DFT results

Crystal, Case, Functional, Remark, TS imaginary frequency (lower bound) [cm⁻¹]
"clean, OH-free siloxane surface of α-quartz SiO2(0001)", "reaction Ta(NMe2)5 → Ta(NMe2)4* + NMe2* (dissociative adsorption), cell area 1.44 nm²", r²SCAN+rVV10, so low a frequency is only rough, 102
"NH2/NH-terminated β-Si3N4(10-10) (4.5 NH2/nm², 4.5 NH/nm²)", "etch step (*N)3Si(OH) + H2O(g) + H2O(g) → (*N)2Si(OH)2 + *NH + H2O(g) (H2O breaking the Si-N back bond, with a second H2O as the proton's relay), cell area 1.32 nm²", r²SCAN+rVV10, -, 522
slab of Ge(111) whose top-layer atoms are each capped with one H, "etch step (*Ge)Si(OH)3 + H2O(g) → *GeH + Si(OH)4(g) (H2O breaking the last Si-Ge back bond), cell area 1.25 nm²", r²SCAN+rVV10, so low a frequency is only rough, 114